## C2 In1 Zn1 Zr4(11-20) slab in P-6m2, No. 187, 5.0 Å thick film
r²SCAN+D3(BJ) results
N(E) within ~0.2 eV of EF: 0.792 states/eV per atom

## wurtzite-stannite Cu2ZnGeS4 in Pmn21, Co substituting for Cu, 25% Co
AM05 results
net spin magnetic moment per cell: 2 μ_B
maximum local spin moment: 1.807 μ_B